DFT results

tetragonal Pt12Ge5 (I4/m, #87) by r²SCAN -> theoretical bandgap energy 0.00 eV
KLaSe2 (R-3m) by r²SCAN+rVV10 -> shear modulus G 22 GPa, elastic modulus 56 GPa
hexagonal Na2Se (P63/mmc, #194), against: water by DD-RSH-CAM -> theoretical DD-RSH-CAM band gap 3.89 eV
orthorhombic ZrTi3Si2 (Fmm2, #42) by r²SCAN -> shear modulus G 101 GPa, elastic modulus 245 GPa
monoclinic Mg8Cd15Zn8PdO32 (C2/m, #12) by r²SCANh -> mean atomic volume 11.2 Å³/atom
Bi2S (P-3m1), (0001) surface by r²SCAN+rVV10 -> vacuum work function 5.39 eV
Lu2HfSnS6 (Fdd2) by r²SCAN+rVV10 -> density 5.81 g/cm^3, formation energy with respect to competing phases 83 meV atom⁻¹, E_coh 5.52 eV per atom
trigonal NaLiSc2Te4 (P-3m1, #164), start: r²SCAN by G0W0 from r²SCAN -> minimum direct G0W0 band gap (r2SCAN starting point) 2.48 eV, r2SCAN-based G0W0 direct–fundamental gap difference 0.68 eV
rhombohedral CaGe3 (R-3m, #166) by r²SCAN+rVV10 -> formation energy from the elements -0.39 eV per atom
tetragonal TaPt4Zn3 (P4/mmm, #123) by r²SCAN -> density 16.37 g/cm^3, formation energy with respect to competing phases 9 meV atom⁻¹, E_coh 5.04 eV per atom, electronic DOS g(EF) 0.29 per eV per atom
Cu16B15PS32 (P-4) by r²SCANh -> formation energy from the elements -0.43 eV per atom
tetragonal Rb2Cu2HfSe4 (P42/mcm, #132), hydrogen interstitial defect by the study of a defect (r²SCAN, against HSE06's band edges) -> E_f(H_i⁺, EF = E_VBM) 0.88 eV
orthorhombic YGaS3 (Ama2, #40) by r²SCAN+rVV10 -> mean atomic volume 25.3 Å³/atom
monoclinic WMo2Al8 (C2/m, #12) by r²SCAN -> total magnetic moment per atom 0.00 Bohr magnetons per atom
trigonal TiSi10P12(0001) surface (P3m1, #156) by r²SCAN -> γ_surf 0.03 J/m2
rhombohedral V5Mn4Fe2 (R-3m, #166) by r²SCAN -> incompressibility 114 GPa